First-principles data

r²SCAN molecular dynamics run on Si(100)-(2×1), with one F on each dimer atom, one impact of a neutral 25 eV Ne atom, incident along the normal, on a line that passes 1.31 Å from Si 2.5 Å below the top and 0.63 Å from Si 3.9 Å below the top, slab at 0 K (remark: one trajectory, not a mean) finished: Ne projectile depth at deepest penetration (from the topmost host atom, positive downward) = 3.58 angstrom, nearest approach of the impinging particle to any fluorine atom = 2.10 angstrom, nearest approach of the impinging particle to any silicon atom = 1.30 angstrom, maximum recoil energy Er,max of Si slab atoms = 10.43 eV, maximum recoil energy Er,max of F slab atoms = 0.26 eV